DFT results

## tricarbonyl(2,3-dimethylbutadiene)ruthenium adsorbed on amorphous SiO2 with 2.1 OSiMe3 and 2.1 OH per nm², molecularly adsorbed at 0.69 per nm²
HSE06-D3//r2SCAN+rVV10 results
remark: not checked against measurements; one small patch, and a learned potential made the glass; the surface is metastable, as it has a lower form
electronic adsorption energy ΔE_ads, exothermic negative: -0.81 eV

## SiH2(NHtBu)2 adsorbed on hydroxylated monoclinic HfO2(-111), with 2.3 terminal OH and 2.3 bridging OH per nm², molecularly adsorbed at 0.76 per nm²
RPBE-D3//r2SCAN+rVV10 results
remark: not checked against measurements
electronic adsorption energy ΔE_ads, exothermic negative: -1.25 eV

## SiMe4 adsorbed on bare Si(100), with buckled dimers (p(2×2)), molecularly adsorbed at 0.85 per nm²
r2SCAN+rVV10 results
remark: this method missed its lab check
electronic adsorption energy ΔE_ads, exothermic negative: -0.48 eV

## H₂S adsorbed on amorphous Al₂O₃ (F: 7.2 nm⁻²), molecularly adsorbed at 0.90 per nm²
RPBE-D3//r2SCAN+rVV10 results
remark: not checked against measurements; one small patch, and a learned potential made the glass; the surface is metastable, as it has a lower form; a bond of the surface opens
electronic adsorption energy ΔE_ads, exothermic negative: -0.89 eV